Calculated properties

According to r²SCAN+rVV10, LaTh2B2C3 (Pm, no. 6) (treated as non-magnetic) has a ΔHf of -0.5 eV atom⁻¹. According to r2SCAN meta-GGA, YBeB (P63/mmc, no. 194) has a ΔHf of -0.3 eV atom⁻¹.